SnCoCu4SiS7 (P1, #1) by r²SCAN (remark: not the ground state) -> CBM effective mass 1.69 m_0